Computed values

Calculations on Sb substituting for S (site 3 of 8) in Mg2HgZn5S8 (P3m1) (1 in 24) with r²SCAN (remark: doubtful: the moment doesn't fit the electron count, so bands are partly filled on this k-mesh) yield a net spin moment of the cell of 0.760 μB and a largest spin moment on one atom of 0.206 μB.
Calculations on a neutral missing Am atom (v_Am) in americium trichloride (P63/m, No. 176) (24-site supercell) with r²SCAN yield a net spin moment of the cell of 27 μB and a largest spin moment on one atom of 5.754 μB.
Calculations on a (100)-oriented NiV surface (P4/nmm, No. 129) (8.8 Å thick film) with PET-OMat-S (machine-learned potential) yield a surface energy of 2.70 J/m2.
With GGA-PBEsol, we obtain for In substituting for Cd in CdHg2ZnTe4 (P-4m2) (1 in 4) a calculated gap between filled and empty levels of 0.000 eV.